Calculations on a missing C atom near the SiO2/4H-SiC(1-100) interface (3.8 Å into the 4H-SiC from interface 2, at a site bonded to 4 Si) with HSE (remark: one site in one model; this method missed its lab check) yield an effective correlation energy U (negative for negative-U behavior), charge state +1 of 0.14 eV, an effective correlation energy U (negative for negative-U behavior), charge state 0 of 1.16 eV and an effective correlation energy U (negative for negative-U behavior), charge state -1 of 0.02 eV.